Formula; Symmetry; Method; Result
CaTi2SnO6; Amm2, #38; r²SCAN; "m*_DOS (electrons) 2.6 m₀; electron effective density of states (Nc) at 300 K 1.1e+20 cm^-3; energy separation to the next conduction band 1.03 eV; mh 1.3 m₀; mh* (DOS) 2.2 m₀; effective density of states in the valence band at 300 K 8.3e+19 cm^-3"
Sn3PS4F3; R3, #146; r²SCAN; "m*_DOS (electrons) 1.6 m₀; electron effective density of states (Nc) at 300 K 4.9e+19 cm^-3; energy separation to the next conduction band 0.40 eV; mh 1.7 m₀; mh* (DOS) 3.4 m₀; effective density of states in the valence band at 300 K 1.6e+20 cm^-3"
CaRuO4; I41/amd; r²SCAN; "m*_DOS (electrons) 11 m₀; electron effective density of states (Nc) at 300 K 9.4e+20 cm^-3; energy separation to the next conduction band of the same spin 0.02 eV; mh 4.8 m₀; mh* (DOS) 4.3 m₀; effective density of states in the valence band at 300 K 2.2e+20 cm^-3"
C13H9Cl2N5O2S; P-1; r2SCAN+rVV10; "m*_DOS (electrons) 6.5 m₀; electron effective density of states (Nc) at 300 K 4.2e+20 cm^-3; energy separation to the next conduction band 0.01 eV; mh 3.3 m₀; mh* (DOS) 3.6 m₀; effective density of states in the valence band at 300 K 1.7e+20 cm^-3"
AuSiF6; P-1, #2; r²SCAN; "m*_DOS (electrons) 40 m₀; electron effective density of states (Nc) at 300 K 6.4e+21 cm^-3; energy separation to the next conduction band of the same spin 2.33 eV; mh* (DOS) 31 m₀; effective density of states in the valence band at 300 K 4.3e+21 cm^-3; separation of the two highest valence bands in the VBM spin channel 0.33 eV"
TlCaScBr6; P-31c, #163; r2SCAN+rVV10; "m*_DOS (electrons) 4.6 m₀; electron effective density of states (Nc) at 300 K 2.5e+20 cm^-3; energy separation to the next conduction band 0.00 eV; mh 0.76 m₀; mh* (DOS) 0.73 m₀; effective density of states in the valence band at 300 K 1.6e+19 cm^-3"
BaCa4Cu2N4; P4/ncc, #130; r²SCAN; "m*_DOS (electrons) 0.80 m₀; electron effective density of states (Nc) at 300 K 1.8e+19 cm^-3; energy separation to the next conduction band 0.33 eV; mh 2.9 m₀; mh* (DOS) 6.3 m₀; effective density of states in the valence band at 300 K 4e+20 cm^-3"
LiMnGe2O6; C2/c, #15; r2SCAN+U; "m*_DOS (electrons) 2.2 m₀; electron effective density of states (Nc) at 300 K 8.3e+19 cm^-3; energy separation to the next conduction band of the same spin 1.55 eV; mh 6.3 m₀; mh* (DOS) 8.4 m₀; effective density of states in the valence band at 300 K 6.1e+20 cm^-3"
UGeO4; I41/amd; r2SCAN+U; "m*_DOS (electrons) 12 m₀; electron effective density of states (Nc) at 300 K 9.9e+20 cm^-3; energy separation to the next conduction band of the same spin 0.09 eV; mh 15 m₀; mh* (DOS) 14 m₀; effective density of states in the valence band at 300 K 1.4e+21 cm^-3"
C26H39Cl2DyN2O4; C2, #5; r2SCAN+rVV10; "m*_DOS (electrons) 17 m₀; electron effective density of states (Nc) at 300 K 1.7e+21 cm^-3; energy separation to the next conduction band 0.40 eV; mh* (DOS) 14 m₀; effective density of states in the valence band at 300 K 1.4e+21 cm^-3; energy separation between the two highest valence bands 0.45 eV"
LiCd2GaS4; I-42m, #121; r²SCAN; "m*_DOS (electrons) 0.24 m₀; electron effective density of states (Nc) at 300 K 2.9e+18 cm^-3; energy separation to the next conduction band 1.55 eV; mh 1.1 m₀; mh* (DOS) 2.0 m₀; effective density of states in the valence band at 300 K 7.3e+19 cm^-3"
C6H10AuCl; P41; r2SCAN+rVV10; "m*_DOS (electrons) 5.8 m₀; electron effective density of states (Nc) at 300 K 3.5e+20 cm^-3; energy separation to the next conduction band 0.00 eV; mh 2.7 m₀; mh* (DOS) 6.9 m₀; effective density of states in the valence band at 300 K 4.6e+20 cm^-3"
BaTaV2O8; P1, #1; r2SCAN+U; "m*_DOS (electrons) 1.3 m₀; electron effective density of states (Nc) at 300 K 3.9e+19 cm^-3; energy separation to the next conduction band of the same spin 0.22 eV; mh 8.4 m₀; mh* (DOS) 10 m₀; effective density of states in the valence band at 300 K 7.9e+20 cm^-3"
SrSc2Te4; Cmcm, #63; r2SCAN+rVV10; "m*_DOS (electrons) 0.63 m₀; electron effective density of states (Nc) at 300 K 1.2e+19 cm^-3; energy separation to the next conduction band 0.11 eV; mh 0.49 m₀; mh* (DOS) 0.51 m₀; effective density of states in the valence band at 300 K 9.1e+18 cm^-3"
AcGeSbO6; P-31c; r²SCAN; "m*_DOS (electrons) 0.40 m₀; electron effective density of states (Nc) at 300 K 6.4e+18 cm^-3; energy separation to the next conduction band 0.97 eV; mh 2.7 m₀; mh* (DOS) 10 m₀; effective density of states in the valence band at 300 K 8.4e+20 cm^-3"
C24H38Si2; P-1, #2; r2SCAN+rVV10; "m*_DOS (electrons) 7.4 m₀; electron effective density of states (Nc) at 300 K 5e+20 cm^-3; energy separation to the next conduction band 0.80 eV; mh* (DOS) 20 m₀; effective density of states in the valence band at 300 K 2.2e+21 cm^-3; energy separation between the two highest valence bands 0.75 eV"
CsGdW2O8; P-3m1, #164; r²SCAN; "m*_DOS (electrons) 1.5 m₀; electron effective density of states (Nc) at 300 K 4.5e+19 cm^-3; energy separation to the next conduction band of the same spin 0.00 eV; opposite-spin CB edge relative to the overall CB minimum 0.20 eV; mh 7.3 m₀; mh* (DOS) 15 m₀"
Rb4LiCu3F12; I4/mmm; r²SCAN; "m*_DOS (electrons) 1.7 m₀; electron effective density of states (Nc) at 300 K 5.7e+19 cm^-3; energy separation to the next conduction band of the same spin 0.26 eV; mh 0.90 m₀; mh* (DOS) 4.8 m₀; effective density of states in the valence band at 300 K 2.6e+20 cm^-3"
C14H20BN; P2_1/m, #11; r2SCAN+rVV10; "m*_DOS (electrons) 8.7 m₀; electron effective density of states (Nc) at 300 K 6.5e+20 cm^-3; energy separation to the next conduction band 0.00 eV; mh 2.5 m₀; mh* (DOS) 4.6 m₀; effective density of states in the valence band at 300 K 2.5e+20 cm^-3"
TcICl3; Cc; r2SCAN+rVV10; "m*_DOS (electrons) 8.7 m₀; electron effective density of states (Nc) at 300 K 6.5e+20 cm^-3; energy separation to the next conduction band of the same spin 0.01 eV; mh 5.1 m₀; mh* (DOS) 7.4 m₀; effective density of states in the valence band at 300 K 5e+20 cm^-3"
C2H10MoN2O10S2; C2/c, #15; r2SCAN+U+rVV10; "m*_DOS (electrons) 11 m₀; electron effective density of states (Nc) at 300 K 9.5e+20 cm^-3; energy separation to the next conduction band 0.01 eV; mh 8.8 m₀; mh* (DOS) 7.4 m₀; effective density of states in the valence band at 300 K 5.1e+20 cm^-3"
Ra(HF2)2; Fddd; r²SCAN; "m*_DOS (electrons) 0.52 m₀; electron effective density of states (Nc) at 300 K 9.4e+18 cm^-3; energy separation to the next conduction band 1.83 eV; mh 10 m₀; mh* (DOS) 15 m₀; effective density of states in the valence band at 300 K 1.4e+21 cm^-3"
Bi2O2BrCl; P4mm, #99; r2SCAN+rVV10; "m*_DOS (electrons) 0.41 m₀; electron effective density of states (Nc) at 300 K 6.6e+18 cm^-3; energy separation to the next conduction band 0.44 eV; mh 1.8 m₀; mh* (DOS) 5.5 m₀; effective density of states in the valence band at 300 K 3.2e+20 cm^-3"
BaCuCrF7; Cc, #9; r2SCAN+U; "m*_DOS (electrons) 8.0 m₀; electron effective density of states (Nc) at 300 K 5.6e+20 cm^-3; energy separation to the next conduction band of the same spin 0.10 eV; opposite-spin CB edge relative to the overall CB minimum 2.60 eV; mh 13 m₀; mh* (DOS) 11 m₀"